- B-O5Ta2, interstitial Ru (Ru_i): HSE06 (remark: a lower state may be missing; this method missed its lab check on levels) emission width at 300 K (electron capture at charge +3) 0.63 eV
- one Sn atom on free-standing monolayer 1H-WS2 with a vacancy of one W and three of its S neighbours (cut from the upper face): HSE06+rVV10 on r2SCAN+rVV10 geometries (remark: the same calculation in r2SCAN+rVV10 missed its lab check) binding energy (at its deepest site, against the free atom, positive if bound) 3.39 eV, energy relative to the free atom (at the transition state for passing through) -2.66 eV, energy relative to an adatom on the pristine sheet (at its deepest site) -2.40 eV, energy relative to an adatom on the pristine sheet (at the transition state for passing through) -1.68 eV
- gaseous AlH(tBu), name: (tert-butyl)hydridoaluminium: ωB97M-V//ωB97X-D3(BJ) (remark: not checked against measurements) vertical ionization energy 6.94 eV, vertical electron affinity 0.79 eV, adiabatic electron affinity 1.16 eV, anion vertical detachment energy 1.39 eV
- bare iridium (111) facet, etch step NF3(g) → F (on 1 Ir) + NF2 (on 1 Ir) (NF3 breaking its N-F bond), simulation cell with a 1.02 nm² cross-section parallel to the surface: rev-vdW-DF2//r2SCAN+rVV10 (remark: not checked against measurements) activation barrier (from the adsorbed state) 0.03 eV, transition-state energy (relative to the separated reactants) -0.22 eV, reverse barrier 1.62 eV, overall barrier (largest rise from any state to a later one) 0.03 eV
- amorphous In-Ga-Zn oxide (In:Ga:Zn = 2:1:1), In atom (with a share of the trapped electrons; neighbours O at 2.17 and 2.23 Å; nearest metal Ga at 3.01 Å; 3.64 Å from the defect) at an O vacancy holding one H (charge -1; as H on metal; the missing O was bonded to 1 In and 2 Ga; nearest metals Ga at 1.8 Å, In at 2.1 Å, Ga at 2.7 Å, In at 3.2 Å and Zn at 3.3 Å): HSE06 on r2SCAN geometries (remark: such values missed their lab check, which had only other elements; a learned potential made the glass; it may ionize in a larger cell; metals trap two of the electrons, and in HSE06 such forms are almost never as stable as charge +1; includes a lasting rearrangement of the glass) quadrupole coupling C_Q of ¹¹⁵In 300 MHz, field-gradient asymmetry η 0.88
- gas-phase reaction ZnCl(OEt) → ZnCl + OEt: a collision-limit estimate on ωB97M(2)//PBE0-D3(BJ) (remark: not checked against measurements) log10 of an upper bound on the high-pressure rate constant in s⁻¹ (200 °C) -20.1, log10 of an upper bound on the high-pressure rate constant in s⁻¹ (300 °C) -13.4, log10 of an upper bound on the high-pressure rate constant in s⁻¹ (400 °C) -8.6
- Al on Sn's site in free-standing monolayer 1T-SnSe2: dielectric-dependent range-separated hybrid r2SCAN (remark: the defect holds the carrier little better than the perfect sheet does; a charge is only barely stable; such values missed their lab check) transition level above valence band (+2/+1) 0.31 eV, transition level below conduction band (+2/+1) 2.05 eV, transition level relative to the vacuum level (+2/+1) -6.73 eV
- amorphous SiO2, reaction Si-O + H2 → Si-H + H-O of one molecule with one Si-O bond, at one 1.65 Å bond picked for a low transition state, with the attacked Si bonded to 4 O, and the leaving O to 2 Si at an angle of 157° to the bond, with the molecule beside it, before it reacts: r2SCAN+rVV10 (remark: a learned potential made the glass) Bader charge of the attacked Si 3.27 e, Bader charge of the leaving O -1.64 e, Bader charge of the molecule's attacking H 0.01 e, Bader charge of the transferred H -0.01 e
- the gas-phase dissociative electron attachment e⁻ + GeCl(NMe2) → GeCl + NMe2⁻: CCSD(T)//ωB97X-D3(BJ) (remark: not checked against measurements) thermochemical threshold energy at 0 K 2.91 eV
- bare a-InGaZnO4, C atom (bonded to O and Co; C-O 1.16 Å, C-Co 1.72 Å) of intact adsorbed dicobalt hexacarbonyl tert-butylacetylene, surface concentration Γ = 0.86 nm⁻²: r2SCAN ΔSCF on r2SCAN+rVV10 geometries (remark: not checked against measurements; one small patch, and a learned potential made the glass) initial-state part of the C 1s shift (relative to C bonded to O and Co in gaseous CCTBA) 1.22 eV
- TaN [P-6m2], free-standing 2.16 nm thick (0001) film, 15 atomic layers, both faces Ta-terminated: PBEsol on rescaled r2SCAN geometries (remark: this method missed its lab check on elements' work functions) work function 5.17 eV
- clean (0001) surface of ruthenium, reaction [C5H6O2]H* + RuCp2 → [C5H6O2]Ru(C5H5)* + CpH (RuCp2 = bis(cyclopentadienyl)ruthenium) at a full inhibitor layer of acetylacetone (enol) (bound by Hacac → C5H7O2* + ½ H2; 2.5 per nm²), 10 Pa gas pressure, 1.57 nm² cell: transition-state theory on r2SCAN+rVV10 (remark: not checked against measurements; the product can fall back, so it assumes a further step that takes 1 s; with estimated vibrations) log10 of the net rate per site in s⁻¹, ignoring competing reactions (150 °C) -22.3, log10 of the net rate per site in s⁻¹, ignoring competing reactions (250 °C) -17.7, log10 of the net rate per site in s⁻¹, ignoring competing reactions (350 °C) -14.4
- α-Al2O3 [R-3c, no. 167], C–C complex (CAl–CAl), charge -4, C1 symmetry, atom: one of the defect's two C, with 1 C and 2 O as neighbours: r2SCAN on-site force constant (stiffest axis, with all other atoms held) 91.4 eV/Å², on-site force constant (middle axis, with all other atoms held) 39.9 eV/Å², on-site force constant (softest axis, with all other atoms held) 12.2 eV/Å²
- an isolated pair of neutral Ar and Ru atoms, lowest electronic state found, spin-unrestricted: scalar-relativistic r2SCAN expectation value of S² (3.25 Å apart) 6.00
- coincidence interface of NiAl(110) with O-terminated α-quartz SiO2(0001), 15:8 supercell match, relative rotation 30°, with the strain (2.9% and 0.8%) applied to SiO2: PBEsol (remark: the same calculation in r2SCAN missed its lab check; an idealized interface; a lower structure may exist; the partner has distorted; the bare oxygen-rich face may have a lower form; its electronic or magnetic state is unsure) work of separation (each face keeping its interfacial atoms) 5.41 J/m²
- isolated neutral Be–Ti diatomic system, lowest electronic state found, interaction energy divided by the bare nuclear Coulomb repulsion: scalar-relativistic r2SCAN (remark: not checked against measurements) screening function (0.3 Å apart) 0.208, screening function (0.35 Å apart) 0.167, screening function (0.4 Å apart) 0.136, screening function (0.45 Å apart) 0.113, screening function (0.5 Å apart) 0.0951